Computed values

rev-vdW-DF2//r²SCAN+rVV10 gives the reaction MoCl5 → MoCl4* + Cl* at a full inhibitor layer of acetic acid (bound by AcOH + OH* → C2H3O2* + H2O; 6.7 per nm²), less one molecule per cell, on a-HfO2 slab with 6.7 surface OH per nm² (cell footprint 1.19 nm²) (remark: not checked against measurements; a higher saddle may lie on the way; an unconfirmed saddle; one patch of a glass that a learned potential made) a ΔE_TS (vs. separated reactants) of 2.35 eV, an activation barrier from the adsorbed state of 3.55 eV and a ΔE_TS = E_TS(with inhibitor) − E_TS(without inhibitor), best site on each surface of 4.51 eV.
HSE06 ΔSCF on r²SCAN+rVV10 geometries gives a C atom (bonded to 3 H and N; one of 4 alike) of intact adsorbed SiMe2(NMe2)2 on bare a-InGaZnO4 (surface coverage 0.86 nm⁻²) (remark: its lab check passed, but had no case like this; one small patch, and a learned potential made the glass) an E_B(C 1s) (adsorbate-free surface E_vac = 0, calibrated to one experimental line) of 292.03 eV.
HSE06 (partly with r²SCAN force constants) + 3- and 4-phonon and isotope scattering predicts that zincite (ZnO) (remark: not checked against measurements) has a mean inverse phonon lifetime at 1.5 THz and 300 K of 11 ns⁻¹, a mean inverse phonon lifetime at 2 THz and 300 K of 18 ns⁻¹, a mean inverse phonon lifetime at 3 THz and 300 K of 66 ns⁻¹ and a mean inverse phonon lifetime at 4 THz and 300 K of 130 ns⁻¹.
ωB97X-D3(BJ) predicts that gaseous SiH3(OEt)⁺ (doublet, cation of: ethoxysilane) has a Si(center)–H(ligand) distance of 1.470 Å, a r(Si-O) of 1.774 Å, a H–Si–H angle of 116 °, a narrowest H–Si–O angle of 101 ° and a largest ∠H–Si–O of 105 °.
ωB97M-V/SMD//B3LYP-D4 predicts that wet-chemical Si-Si bond oxidation by aqueous peracetic acid in a Si(SiH3)(OH)2-SiH3 cluster representing silicon (3 additional explicit waters, etchant concentration 1 mol L⁻¹, via a stepwise oxidation mechanism, not the lowest route located) (remark: this method missed its lab check; rough, as a constrained structure stands in for a saddle) has an overall free-energy barrier ΔG‡ (25 °C, largest climb from the reactants or any earlier minimum) of 81.9 kJ mol⁻¹.
rev-vdW-DF2 gives MoOCl4 adsorbed on (112)-oriented, Si-terminated tetragonal MoSi2 after prior adsorption of 12.1 O atoms/nm² (1.24 nm² of surface per periodic cell) (remark: the surface itself rearranges; an adsorbed state may be short-lived; it may split as it lands; the layer has a lower arrangement that the search missed; may include a further rebuilding of the surface) a q_Bader(ads) of -1.11 e, a ΔΦ_ads of 0.12 eV and a highest harmonic wavenumber of the adsorbate of 775 cm⁻¹.
optB88-vdW//rev-vdW-DF2 gives Ir(C2H4)(ads) on CO-precovered Ir(111) with a CO areal density of 3.9 × 10^14 cm⁻² (1.03 nm² of surface per periodic cell) (remark: the same calculation in rev-vdW-DF2 missed its lab check on clean surfaces) a formation energy E_f with respect to solid iridium and gaseous CH4 and H2 of 2.22 eV and a weakening of adsorption relative to the clean surface (positive if weaker) of 0.19 eV.
r²SCAN (VASP) predicts that substitutional Zr on the Ru site at the (111) intrinsic stacking fault in cubic Ru [Fm-3m] has a Q_Bader(Zr), site nearest the fault plane of 1.5 e, a closest zirconium–ruthenium contact at the position nearest the plane of the fault of 2.711 Å, a Zr off-site displacement (site nearest the fault plane) of 0.04 Å, a Q_Bader(Zr), far from the fault of 1.6 e, a distance from Zr to its nearest Ru neighbor in the bulk-like region far from the fault of 2.754 Å and a Zr off-site displacement (far from the fault plane) of 0.00 Å.
RPBE + harmonic transition-state theory on rescaled r²SCAN geometries and vibrations predicts that I migration by the interstitial mechanism in Rh [Fm-3m] (on the way I takes a site of Rh and pushes that atom out) (remark: not checked against measurements; the small cell strains the interstitial, raising its energy; the small cell strains the saddle, raising its energy; one saddle of the network is mostly a move of host atoms, with an assumed prefactor; the barrier differs much at the rougher settings that chose the path; most of the impurity would be trapped at vacancies, so a measured diffusivity would be lower) has a common logarithm of the diffusion constant in m² s⁻¹ at 100 °C of -16.5, a common logarithm of the diffusion constant in m² s⁻¹ at 400 °C of -12.0, a common logarithm of the diffusion constant in m² s⁻¹ at 800 °C of -10.0, an effective activation energy of diffusivity, −k_B d(ln D)/d(1/T), at 400 °C of 0.74 eV and a log10 of the diffusion pre-exponential factor D_0 (m²/s) at 400 °C of -6.5.
HSE06 (partly with r²SCAN force constants) + T-matrix and Boltzmann transport gives interstitial Au in 3C-SiC [F-43m] (charge +1, no free-carrier scattering, 1e20 defects/cm³) (remark: the same calculation in r2SCAN missed its lab check on dopants that give free carriers; the defect's scattering is probably a little low; from a small supercell, whose images affect the defect strongly) a κ_L (300 K, massless defect, IFC perturbation only) of 276 W m⁻¹ K⁻¹.
transition-state theory on rev-vdW-DF2//r²SCAN+rVV10 gives the reaction O-H* + HfCl4 → O-HfCl3* + HCl at a full inhibitor layer of aniline (bound by aniline + OH* → C6H6N* + H2O; 3.6 per nm²) on wurtzite CoO(0001) with 5.7 bridging OH per nm² (a model of cobalt's native oxide) (1.40 nm² cell, gas at 10 Pa) (remark: not checked against measurements; a higher saddle may lie on the way; from a constrained structure, not a true saddle; the rate leaves out the wait in a deeper state, so may be far too fast; this method nearly closes the oxide's gap; with estimated vibrations) an activation energy for reaction out of the adsorbed state from the Arrhenius equation at 250 °C of 1.00 eV, a decadic logarithm of the rate coefficient in s⁻¹ for reaction out of the adsorbed state at 250 °C of 3.4 and a log10 of the reaction probability at 250 °C of 0.0.
DFT-r2SCAN predicts that substitutional S at the Al site of the Σ5 (310)[001] symmetric tilt grain boundary in CsCl-type RhAl (ground-state solute position, one solute per 0.84 nm² of boundary) has a closest S-Rh separation at the solute atom of 2.36 Å, a closest S-Al separation at the solute atom of 2.40 Å, an atoms-in-molecules (AIM) charge of the S solute atom of -0.81 e and a Voronoi polyhedral volume of the S solute atom of 14.5 Å^3.
ωB97X-D3(BJ) gives the gas-phase ligand exchange Ir(MeCp)(chd) + Al(CH3)3 → Ir(CH3)(chd) + Al(MeCp)(CH3)2 (chd: 1,3-cyclohexadiene) a distance between the newly bonded Ir and C atoms in the first product of 2.05 Å, a Mayer bond order of the first product's new iridium–carbon bond of 0.97, a first product's Hirshfeld charge on iridium of 0.17 e, an Al–C internuclear separation for the new bond in the second-listed product of 2.25 Å, a Mayer bond order of the new Al-C bond in the second product of 1.84 and an Al Hirshfeld charge (product 2) of 0.49 e.
transition-state theory on ωB97M-V//r²SCAN+rVV10 predicts that HfI4 adsorbed on a full inhibitor layer of acetic acid (bound by AcOH + NH2* → C2H3O2* + NH3; 4.3 per nm²), less one molecule per cell, on a-Si3N4 with 4.3 NH2/nm² and 4.3 NH/nm² (1.16 nm² periodic slab, gas held at 10 Pa) (remark: not checked against measurements; one patch of a glass that a learned potential made; the slab has a lower form; with estimated vibrations) has a base-10 logarithm of the equilibrium fractional coverage of the intact adsorbate at 250 °C, without reactions of 0.0.
DFT-r2SCAN gives F at the coincidence interface of Rh(111) with cubic (3C) SiC(111) terminated by Si (interfacial solute density of one atom per 0.75 nm², 4:3 surface cells in coincidence at 30°, SiC side strained by 0.7% and 0.7%) (remark: this method missed its lab check; an idealized interface, with no sites tried inside the SiC; the conductor would break within itself first; includes a transfer of charge that parted faces wouldn't have) a Rice-Wang change in work of separation per solute atom, solute on the SiC fracture surface (negative if embrittling) of -4.32 eV and a ΔW_sep (solute on the SiC fracture surface) of -0.92 J/m².
rev-vdW-DF2 gives adsorbed HCl on bare W(110) (coverage 0.88 per nm², reacted: split into Cl (on W) and H (on W), 1 Cl-H bond opened) (remark: the same calculation in r2SCAN+rVV10 missed its lab check; other products may be lower) a reactive adsorption energy from the gas (negative if exothermic) of -2.71 eV.
ωB97M-V//PBE0-D3(BJ) predicts that the gas-phase reaction AsH2(tBu) + NH3 → AsH(tBu)(NH2) + H2 (remark: not checked against measurements) has a reaction enthalpy at 298 K of 37.5 kJ mol⁻¹, a reaction Gibbs free energy at 298 K and 1 bar of 46 kJ mol⁻¹, a reaction Gibbs free energy at 500 K and 1 bar of 52 kJ mol⁻¹ and a reaction Gibbs free energy at 700 K and 1 bar of 56 kJ mol⁻¹.
r²SCAN+rVV10//rev-vdW-DF2 gives BH3(a) → BH2(a) + H(a) on the Mo(110) surface with a preadsorbed chlorine density of 8.9 atoms/nm² (1.12 nm² of surface per periodic cell) (remark: not checked against measurements; the layer rearranges into a higher form than its reference, and a lower one may exist) a ΔE_r (each adsorbed species calculated separately) of -0.30 eV.
RPBE//rev-vdW-DF2 gives the reaction Al(N(CH3)2)2(Cp)* → Al(N(CH3)2)2* + (Cp)* on Al-terminated RuAl(100) a forward activation barrier from the adsorbed reactant of 0.27 eV and an E_TS − E(gas-phase reactant) of -0.79 eV.
DFT-r2SCAN gives an O atom (bonded to 1 In, 1 Ga and 1 Zn; 3.57 Å from the defect) at interstitial H (charge -1; as H on metal; nearest metals Zn at 1.7 Å, Zn at 2.1 Å, Ga at 2.5 Å, In at 3.2 Å and Zn at 3.4 Å) in amorphous multicomponent oxide with In, Ga and Zn cations in a mole ratio of 1:3:2 (remark: not checked against measurements; a learned potential made the glass; usually not the lowest form at this charge; without the cell's charged background, about 0.2 eV higher per unit of positive charge; with the core hole its sign may differ) an O 1s XPS binding energy shift (initial-state approximation) referenced to the mean of all O sites in the defect-free film of -0.21 eV and an initial-state chemical shift of the O 1s XPS binding energy from the same atom's defect-free value of 0.07 eV.
PBE0-D3(BJ) gives the gas-phase reaction AlCl2(OtBu) → AlCl2(OH) + Me2C=CH2 (remark: not checked against measurements) a ΔH‡_298K for a single step of 226.2 kJ mol⁻¹ and an entropy change from reactants to transition state at 298 K and 1 bar, one step of 12 J/(mol K).
transition-state theory on optB88-vdW//r²SCAN+rVV10 (no better than guessing on published processes) gives the initial uptake of MoOCl4 after the inhibitor pyridine (100 Pa; a layer with a one-molecule gap in each cell wherever it stays) on bare (100) face of TiN vs. amorphous Al2O3 with 7.2 OH per nm² (precursor pressure of 10 Pa) (remark: r2SCAN+rVV10 missed its lab check on sticking probabilities; first steps on ideal surfaces, not a film's selectivity; one patch of a glass that a learned potential made; the limits are for a further step that takes 1 s or no time; the slab has a lower form; this approach missed its lab check on selectivity; uptake on TiN(100) may be too high) a lower end of the estimated range of log10 of the TiN(100) versus Al2O3 uptake-rate ratio at 550 °C of -4.2 and an upper estimate of the log10 relative uptake rate, TiN (100) versus Al2O3, at 550 °C of 0.0.
ωB97M-V without VV10//ωB97X-D3(BJ) predicts that gaseous SiH2FBr (name: bromofluorosilane) has a μ of 1.32 D and an average static electronic dipole polarizability of 7.03 Å^3.
r²SCAN+rVV10 predicts that GaN (wurtzite), Lu content 16.7% of cation sites ((0001) thin film under +1% biaxial strain, one quasirandom Ga40Lu8N48 supercell, monodomain state) (remark: this method missed its lab check) has an effective piezoelectric coefficient d33,f of a clamped film along the film normal of 5.37 pm/V.